## wurtzite BeO (space group P63mc), vacancy of O next to a vacancy of O, in its lowest form at each charge
HSE results
remark: not checked against measurements
Ω_rel at q = 0: -3.7 Å3
rate of change of formation energy with (001) in-plane biaxial tensile strain at charge 0: 81 meV/%
dE_f/dε (uniaxial stress ∥ [100], tensile ε > 0, q = 0): 30 meV/%

## RuAl (space group Pm-3m), off-center F on Ru's site
r²SCAN results
point-defect relaxation volume from a 216-site supercell calculation: 3.3 Å3
shortest defect–Al distance: 1.97 Å
off-centre displacement of the F defect atom from its site: 0.96 Å
Bader charge of the F defect atom: -0.95 e

## m-HfO2, ruthenium interstitial defect, energetically preferred configuration in each charge state
DD-r²SCAN results
remark: not checked against measurements
relaxation volume (charge state +1, electron reservoir at the VBM): 9.4 Å3
relaxation volume ΔV_rel of the +1 charge state, Fermi energy at the conduction band edge: 10.6 Å3

## diamond cubic Si, defect pair of interstitial silicon and a substitutional arsenic atom, energetically preferred configuration in each charge state
HSE results
remark: the pair may not be bound
relaxation volume (charge state +3, electron reservoir at the VBM): 15.9 Å3
relaxation volume ΔV_rel of the +3 charge state, Fermi energy at the conduction band edge: 7.4 Å3
lower bound over defect orientations of the formation energy change per unit tensile biaxial strain in the (001) plane, charge +3, Fermi level at VBM: -128 meV/%
maximum dE_f/dε over defect orientations for biaxial tensile strain in the (001) plane, q = +3, EF at the VBM: -110 meV/%
strain sensitivity of the defect formation energy under [110] uniaxial tensile stress, signed minimum over orientations (q = +3, Fermi level at VBM): -60 meV/%
strain coefficient of the formation energy (tension positive) for uniaxial loading along [110] with free lateral relaxation, most positive over orientations, charge +3, Fermi level at EV: -47 meV/%

## wurtzite GaN (space group P63mc), In on Ga's site, in its lowest form at each charge
HSE results
remark: not checked against measurements
Ω_rel at q = 0: 7.3 Å3
rate of change of formation energy with (001) in-plane biaxial tensile strain at charge 0: -141 meV/%
dE_f/dε (uniaxial stress ∥ [100], tensile ε > 0, q = 0): -48 meV/%

## B2 NiAl (space group #221), rhodium-on-aluminum substitution
r²SCAN results
remark: not checked against measurements
relaxation volume: 1.3 Å3
rate of change of formation energy with (001) in-plane biaxial tensile strain: -10 meV/%
formation energy change per unit tensile strain under [100] uniaxial stress: -3 meV/%

## wurtzite ZnO (space group P63mc), C on O's site, in its lowest form at each charge
HSE results
remark: not checked against measurements
Ω_rel at q = 0: 3.2 Å3
rate of change of formation energy with (001) in-plane biaxial tensile strain at charge 0: -34 meV/%
dE_f/dε for uniaxial stress ∥ [100] (ε > 0 in tension, q = 0, min. over orientations): -23 meV/%
maximum ∂E_form/∂ε over orientations, uniaxial tension along [100] with lateral relaxation, charge state 0: 17 meV/%

## β-Ga2O3 (space group C2/m), As on O's site, in its lowest form at each charge
HSE results
remark: not checked against measurements
relaxation volume (charge state +1, electron reservoir at the VBM): 18.0 Å3
relaxation volume ΔV_rel of the +1 charge state, Fermi energy at the conduction band edge: 25.4 Å3
dΔE_f/dε for (001) in-plane biaxial strain (positive in tension), q = +1, εF = 0 at the VBM: -430 meV/%
strain derivative of the defect formation energy under uniaxial tension along [100], charge state +1, Fermi level at the VBM: -127 meV/%

## diamond (C), sodium interstitial defect, in the lowest-energy configuration along its migration path
r²SCAN results
remark: this method missed its lab check
relaxation volume (charge state +1, electron reservoir at the VBM): 14.1 Å3
relaxation volume ΔV_rel of the +1 charge state, Fermi energy at the conduction band edge: 14.9 Å3

## rhombohedral LaAlO3, defect pair of an oxygen monovacancy and an aluminum monovacancy, energetically preferred configuration in each charge state
r²SCAN results
remark: rough, as the host's stress is far from linear; not checked against measurements
relaxation volume (charge state -3, electron reservoir at the VBM): 6.5 Å3
relaxation volume ΔV_rel of the -3 charge state, Fermi energy at the conduction band edge: 9.3 Å3
dΔE_f/dε for (001) in-plane biaxial strain (positive in tension), q = -3, εF = 0 at the VBM: -97 meV/%
strain sensitivity of the defect formation energy under [100] uniaxial tensile stress, signed minimum over orientations (q = -3, Fermi level at VBM): -101 meV/%
strain coefficient of the formation energy (tension positive) for uniaxial loading along [100] with free lateral relaxation, most positive over orientations, charge -3, Fermi level at EV: 19 meV/%

## 4H-SiC (space group #186), platinum interstitial defect, energetically preferred configuration in each charge state
DD-r²SCAN results
remark: not checked against measurements
relaxation volume (charge state +2, electron reservoir at the VBM): 21.1 Å3
relaxation volume ΔV_rel of the +2 charge state, Fermi energy at the conduction band edge: 22.0 Å3
dΔE_f/dε for (001) in-plane biaxial strain (positive in tension), q = +2, εF = 0 at the VBM: -625 meV/%
strain sensitivity of the defect formation energy under [100] uniaxial tensile stress, signed minimum over orientations (q = +2, Fermi level at VBM): -263 meV/%
strain coefficient of the formation energy (tension positive) for uniaxial loading along [100] with free lateral relaxation, most positive over orientations, charge +2, Fermi level at EV: -243 meV/%

## fluorite-type CoSi2 (space group #225), defect pair of a cobalt monovacancy and a rhenium-on-cobalt substitution, in the lowest-energy configuration along its migration path
GGA-PBEsol results
remark: not checked against measurements
relaxation volume: 2.8 Å3

## zinc-blende SiGe (space group #216), defect pair of a fluorine interstitial defect and a germanium monovacancy, atomically ordered alloy, global-minimum geometry for each charge state q
r²SCAN results
remark: the spin is unsure; not checked against measurements
relaxation volume (charge state -1, electron reservoir at the VBM): -2.1 Å3
relaxation volume ΔV_rel of the -1 charge state, Fermi energy at the conduction band edge: 0.7 Å3
lower bound over defect orientations of the formation energy change per unit tensile biaxial strain in the (001) plane, charge -1, Fermi level at VBM: 10 meV/%
maximum dE_f/dε over defect orientations for biaxial tensile strain in the (001) plane, q = -1, EF at the VBM: 16 meV/%
strain sensitivity of the defect formation energy under [110] uniaxial tensile stress, signed minimum over orientations (q = -1, Fermi level at VBM): -30 meV/%
strain coefficient of the formation energy (tension positive) for uniaxial loading along [110] with free lateral relaxation, most positive over orientations, charge -1, Fermi level at EV: 42 meV/%

## α-quartz SiO2 (space group #154), platinum-on-silicon substitution, energetically preferred configuration in each charge state
r²SCAN results
remark: the spin is unsure; not checked against measurements
relaxation volume (charge state +1, electron reservoir at the VBM): 1.7 Å3
relaxation volume ΔV_rel of the +1 charge state, Fermi energy at the conduction band edge: 16.6 Å3

## zinc-blende GaAs (space group #216), titanium-on-gallium substitution, energetically preferred configuration in each charge state
r²SCAN results
relaxation volume (charge state +1, electron reservoir at the VBM): 6.0 Å3
relaxation volume ΔV_rel of the +1 charge state, Fermi energy at the conduction band edge: 23.8 Å3
dΔE_f/dε for (001) in-plane biaxial strain (positive in tension), q = +1, εF = 0 at the VBM: -31 meV/%
strain derivative of the defect formation energy under uniaxial tension along [110], charge state +1, Fermi level at the VBM: -15 meV/%

## β-Si3N4, silver interstitial defect, energetically preferred configuration in each charge state
r²SCAN results
remark: not checked against measurements
relaxation volume (charge state -1, electron reservoir at the VBM): 5.5 Å3
relaxation volume ΔV_rel of the -1 charge state, Fermi energy at the conduction band edge: 3.2 Å3
dΔE_f/dε for (001) in-plane biaxial strain (positive in tension), q = -1, εF = 0 at the VBM: -153 meV/%
strain sensitivity of the defect formation energy under [100] uniaxial tensile stress, signed minimum over orientations (q = -1, Fermi level at VBM): -95 meV/%
strain coefficient of the formation energy (tension positive) for uniaxial loading along [100] with free lateral relaxation, most positive over orientations, charge -1, Fermi level at EV: -14 meV/%

## sapphire (Al2O3), defect pair of an oxygen monovacancy and a nitrogen-on-oxygen substitution, energetically preferred configuration in each charge state
r²SCAN results
remark: not checked against measurements
relaxation volume (charge state -1, electron reservoir at the VBM): 1.7 Å3
relaxation volume ΔV_rel of the -1 charge state, Fermi energy at the conduction band edge: -6.2 Å3
dΔE_f/dε for (001) in-plane biaxial strain (positive in tension), q = -1, εF = 0 at the VBM: -124 meV/%
strain sensitivity of the defect formation energy under [100] uniaxial tensile stress, signed minimum over orientations (q = -1, Fermi level at VBM): -72 meV/%
strain coefficient of the formation energy (tension positive) for uniaxial loading along [100] with free lateral relaxation, most positive over orientations, charge -1, Fermi level at EV: -14 meV/%

## zinc-blende InP, phosphorus monovacancy, energetically preferred configuration in each charge state
HSE results
relaxation volume (charge state +3, electron reservoir at the VBM): 29.1 Å3
relaxation volume ΔV_rel of the +3 charge state, Fermi energy at the conduction band edge: 71.7 Å3
dΔE_f/dε for (001) in-plane biaxial strain (positive in tension), q = +3, εF = 0 at the VBM: -117 meV/%
strain derivative of the defect formation energy under uniaxial tension along [110], charge state +3, Fermi level at the VBM: -58 meV/%

## C54-TiSi2, silver-on-titanium substitution
RPBE results
remark: not checked against measurements
relaxation volume: 5.1 Å3
rate of change of formation energy with (001) in-plane biaxial tensile strain: -57 meV/%
formation energy change per unit tensile strain under [100] uniaxial stress: 1 meV/%

## quartz-type GeO2, silicon-on-germanium substitution, energetically preferred configuration in each charge state
r²SCAN results
remark: not checked against measurements
Ω_rel at q = 0: -3.3 Å3
rate of change of formation energy with (001) in-plane biaxial tensile strain at charge 0: 4 meV/%
dE_f/dε for uniaxial stress ∥ [100] (ε > 0 in tension, q = 0, min. over orientations): -2 meV/%
maximum ∂E_form/∂ε over orientations, uniaxial tension along [100] with lateral relaxation, charge state 0: 3 meV/%

## Al-Zr compound Al3Zr (space group #139), titanium-on-zirconium substitution, D0₂₃ structure
r²SCAN results
point-defect relaxation volume from a 200-site supercell calculation: -6.5 Å3
shortest defect–Al distance: 2.78 Å
Bader charge of the Ti defect atom: 0.93 e

## w-AlN, defect pair of a nitrogen monovacancy and a zinc-on-aluminum substitution, energetically preferred configuration in each charge state
HSE results
remark: not checked against measurements
relaxation volume (charge state +2, electron reservoir at the VBM): 10.4 Å3
relaxation volume ΔV_rel of the +2 charge state, Fermi energy at the conduction band edge: 24.3 Å3
dΔE_f/dε for (001) in-plane biaxial strain (positive in tension), q = +2, εF = 0 at the VBM: -34 meV/%
strain sensitivity of the defect formation energy under [100] uniaxial tensile stress, signed minimum over orientations (q = +2, Fermi level at VBM): -26 meV/%
strain coefficient of the formation energy (tension positive) for uniaxial loading along [100] with free lateral relaxation, most positive over orientations, charge +2, Fermi level at EV: -5 meV/%

## Ag (space group Fm-3m), Zr on Ag's site
r²SCAN results
point-defect relaxation volume from a 216-site supercell calculation: 5.5 Å3
shortest defect–Ag distance: 2.93 Å
Bader charge of the Zr defect atom: 1.58 e

## bcc Mo, defect pair of a monovacancy and a substitutional aluminum atom, in the lowest-energy configuration along its migration path
RPBE results
remark: a rival form or path lies close; the same calculation in PBEsol missed its lab check
relaxation volume: -6.5 Å3

## NiSi2 (space group Fm-3m), off-center C on Ni's site
r²SCAN results
remark: the real crystal may never be dilute in its defects
point-defect relaxation volume from a 192-site supercell calculation: 0.6 Å3
shortest defect–Si distance: 1.82 Å
off-centre displacement of the C defect atom from its site: 1.04 Å
Bader charge of the C defect atom: -2.66 e

## rock-salt TaC (space group Fm-3m), Ga on Ta's site
r²SCAN results
remark: not checked against measurements
relaxation volume: -0.7 Å3
rate of change of formation energy with (001) in-plane biaxial tensile strain: 26 meV/%
formation energy change per unit tensile strain under [100] uniaxial stress: 11 meV/%

## monoclinic ZrO2, interstitial zirconium, energetically preferred configuration in each charge state
r²SCAN results
remark: a doubtful state; not checked against measurements
relaxation volume (charge state +4, electron reservoir at the VBM): 20.4 Å3
relaxation volume ΔV_rel of the +4 charge state, Fermi energy at the conduction band edge: 20.9 Å3
dΔE_f/dε for (001) in-plane biaxial strain (positive in tension), q = +4, εF = 0 at the VBM: -203 meV/%
strain derivative of the defect formation energy under uniaxial tension along [100], charge state +4, Fermi level at the VBM: -12 meV/%

## Pd-Al compound Pd2Al3 (space group #164), off-center Cl on the Al site, crystallographic position 2d, occupied by Al in the ideal crystal
r²SCAN results
point-defect relaxation volume from a 180-site supercell calculation: 9.4 Å3
shortest defect–Pd distance: 2.39 Å
off-centre displacement of the Cl defect atom from its site: 0.91 Å
Bader charge of the Cl defect atom: -0.76 e

## CuAu-I ordered InGaAs2 (space group #115), arsenic-on-gallium antisite, atomically ordered alloy, global-minimum geometry for each charge state q
r²SCAN results
remark: not checked against measurements
relaxation volume (charge state +1, electron reservoir at the VBM): 10.3 Å3
relaxation volume ΔV_rel of the +1 charge state, Fermi energy at the conduction band edge: 25.7 Å3
dΔE_f/dε for (001) in-plane biaxial strain (positive in tension), q = +1, εF = 0 at the VBM: -83 meV/%
strain derivative of the defect formation energy, dE_f/dε, for uniaxial tensile stress along [100] (tetragonal cell axes), q = +1, EF at the VBM: -41 meV/%

## GaP (space group F-43m), Sb on Ga's site at the intrinsic stacking fault on (111), charge 0
r²SCAN (VASP) results
V_rel (far from the fault): 17.9 Å3

## Ru (space group P63/mmc), Al on Ru's site
r²SCAN results
point-defect relaxation volume from a 216-site supercell calculation: 0.8 Å3
shortest defect–Ru distance: 2.67 Å
Bader charge of the Al defect atom: 2.04 e

## HfZrO4 (space group Pc), C on O's site next to interstitial H, an ordered alloy, in its lowest form at each charge
HSE results
remark: not checked against measurements
relaxation volume (charge state -3, electron reservoir at the VBM): 11.5 Å3
relaxation volume ΔV_rel of the -3 charge state, Fermi energy at the conduction band edge: 6.2 Å3
dΔE_f/dε for (001) in-plane biaxial strain (positive in tension), q = -3, εF = 0 at the VBM: -137 meV/%
strain derivative of the defect formation energy under uniaxial tension along [100], charge state -3, Fermi level at the VBM: 37 meV/%